First-principles data

Crystal, Symmetry, System, experimental value, Method, Result
monoclinic Ho(OH)2Br, #11, -, -, HSE06+D3, density 6.38 g/cm^3; signed distance to the hull of all other phases (positive above) -39 meV atom⁻¹
alpha-lanthanum, -, -, "density = 6.19 g/cm³ (hexagonal, 298 K), cohesive energy = 103 kcal/mol", r²SCAN+rVV10, density 6.40 g/cm^3; cohesive energy per atom 4.23 eV/atom; DOS at E_F 1.532 per eV per atom
orthorhombic Cu3Sn, #63, -, "Cu3Sn (orthorhombic Cu3Ti type, Pmmn): density = 8.9 g/cm³", DFT-r2SCAN, density 9.15 g/cm^3; signed distance to the hull of all other phases (positive above) 30 meV atom⁻¹; cohesive energy per atom 3.71 eV/atom; DOS at E_F 0.23 per eV per atom
In24MoAs7Te24, Cm, -, -, r²SCAN+rVV10, density 5.79 g/cm^3; signed distance to the hull of all other phases (positive above) 79 meV atom⁻¹; cohesive energy per atom 3.03 eV/atom
Fe3Pd8, I4/mmm, -, -, DFT-r2SCAN, density 10.76 g/cm^3; signed distance to the hull of all other phases (positive above) 16 meV atom⁻¹; cohesive energy per atom 4.39 eV/atom; DOS at E_F 0.60 per eV per atom
cubic Ca3ScAlSi3O12, #206, -, -, r²SCAN+U, density 3.56 g/cm^3; signed distance to the hull of all other phases (positive above) 11 meV atom⁻¹
cubic Pb31SnSe32, #221, -, -, r²SCAN+rVV10, density 8.12 g/cm^3; signed distance to the hull of all other phases (positive above) 2 meV atom⁻¹; cohesive energy per atom 3.55 eV/atom
TiCu3Ag, Pnma, no spin, -, r²SCAN+rVV10, density 8.63 g/cm^3; cohesive energy per atom 4.08 eV/atom; DOS at E_F 0.445 per eV per atom
orthorhombic Y2Mo3Ge4, #62, -, -, DFT-r2SCAN, density 7.87 g/cm^3; signed distance to the hull of all other phases (positive above) -41 meV atom⁻¹; cohesive energy per atom 5.09 eV/atom; DOS at E_F 0.30 per eV per atom
tetragonal LiPdIn4, #140, -, -, r²SCAN+rVV10, density 7.61 g/cm^3; cohesive energy per atom 3.13 eV/atom; DOS at E_F 0.322 per eV per atom
monoclinic CaTe3O8, #15, -, "density = 5.699 g/cm³ (carlfriesite, calculated from cell, X-ray)", DFT-r2SCAN, density 5.65 g/cm^3; signed distance to the hull of all other phases (positive above) -29 meV atom⁻¹; cohesive energy per atom 4.17 eV/atom
rutile SnO2, P42/mnm, -, "density = 6.99 g/cm³ (cassiterite, gem-quality mineral), cohesive energy = 1381.1 kJ/mol (standard enthalpy of atomisation at 298 K)", DFT-r2SCAN, density 6.89 g/cm^3; signed distance to the hull of all other phases (positive above) -510 meV atom⁻¹; cohesive energy per atom 4.81 eV/atom
orthorhombic Zr3WN6, #36, -, -, DFT-r2SCAN, density 7.19 g/cm^3; signed distance to the hull of all other phases (positive above) -11 meV atom⁻¹; cohesive energy per atom 6.79 eV/atom
orthorhombic silver chromate, #62, -, density = 5.625 g/cm³ (298 K), DFT-r2SCAN, density 5.74 g/cm^3; signed distance to the hull of all other phases (positive above) -54 meV atom⁻¹; cohesive energy per atom 4.11 eV/atom
La4N3S, R-3m, -, -, DFT-HSE06, density 6.53 g/cm^3; signed distance to the hull of all other phases (positive above) -3 meV atom⁻¹
AlB2-type calcium disilicide, -, -, CaSi2 (R-3m): density = 2.5 g/cm³ (298 K), DFT-r2SCAN, density 2.62 g/cm^3; cohesive energy per atom 4.14 eV/atom; DOS at E_F 0.508 per eV per atom
tetragonal bismuth oxytelluride, #139, -, -, DFT-r2SCAN, density 9.43 g/cm^3; signed distance to the hull of all other phases (positive above) -7 meV atom⁻¹; cohesive energy per atom 3.46 eV/atom
monoclinic AgCd2AlSe2S2, #8, -, -, r²SCAN+rVV10, density 4.93 g/cm^3; signed distance to the hull of all other phases (positive above) 100 meV atom⁻¹; cohesive energy per atom 3.35 eV/atom
A15 V3As, #223, -, -, DFT-r2SCAN, density 7.26 g/cm^3; signed distance to the hull of all other phases (positive above) -96 meV atom⁻¹; cohesive energy per atom 4.75 eV/atom; DOS at E_F 0.40 per eV per atom
Ho5Ni2Bi, I4/mcm, -, -, DFT-r2SCAN, density 9.88 g/cm^3; signed distance to the hull of all other phases (positive above) 17 meV atom⁻¹; DOS at E_F 0.79 per eV per atom
trigonal Be35MoO36, #156, -, -, r²SCAN0, density 3.27 g/cm^3; signed distance to the hull of all other phases (positive above) 92 meV atom⁻¹
monoclinic RbBiO2, #15, -, -, DFT-r2SCAN, density 6.34 g/cm^3; signed distance to the hull of all other phases (positive above) -27 meV atom⁻¹; cohesive energy per atom 3.64 eV/atom
rhombohedral Gd15Cu16ScO48, #146, -, -, DFT-HSE06, density 8.03 g/cm^3; signed distance to the hull of all other phases (positive above) 134 meV atom⁻¹
tetragonal LaCoGeN, #129, -, -, DFT-r2SCAN, density 7.44 g/cm^3; signed distance to the hull of all other phases (positive above) -41 meV atom⁻¹; cohesive energy per atom 5.18 eV/atom; DOS at E_F 0.42 per eV per atom
tetragonal dinickel nitride, #123, -, -, DFT-r2SCAN, density 7.79 g/cm^3; signed distance to the hull of all other phases (positive above) 95 meV atom⁻¹; cohesive energy per atom 4.61 eV/atom; DOS at E_F 0.66 per eV per atom
chalcopyrite silver gallium telluride, -, -, "density = 6.05 g/cm³ (chalcopyrite, X-ray), cohesive energy = 2.81 eV per atom (mass spectrometry)", r²SCAN+rVV10, density 5.95 g/cm^3; signed distance to the hull of all other phases (positive above) -27 meV atom⁻¹; cohesive energy per atom 3.09 eV/atom
O3-NaVO2, -, -, -, DFT-r2SCAN, density 4.27 g/cm^3
monoclinic Ti3Ta2C4, #12, -, -, DFT-r2SCAN, density 8.84 g/cm^3; signed distance to the hull of all other phases (positive above) 35 meV atom⁻¹; cohesive energy per atom 7.58 eV/atom; DOS at E_F 0.28 per eV per atom
monoclinic Fe8Co2Ge, #12, -, -, DFT-r2SCAN, density 8.26 g/cm^3; signed distance to the hull of all other phases (positive above) 21 meV atom⁻¹; cohesive energy per atom 4.70 eV/atom; DOS at E_F 0.54 per eV per atom
TaMo5, Cmmm, -, -, DFT-r2SCAN, density 11.45 g/cm^3; signed distance to the hull of all other phases (positive above) 7 meV atom⁻¹; cohesive energy per atom 6.11 eV/atom; DOS at E_F 0.47 per eV per atom
BaMg2Zn3, Cmcm, -, -, DFT-r2SCAN, density 4.46 g/cm^3; signed distance to the hull of all other phases (positive above) 11 meV atom⁻¹; cohesive energy per atom 1.82 eV/atom; DOS at E_F 0.50 per eV per atom
tetragonal PbLa2S4, #122, -, -, r²SCAN+rVV10, density 6.03 g/cm^3; signed distance to the hull of all other phases (positive above) 4 meV atom⁻¹; cohesive energy per atom 5.39 eV/atom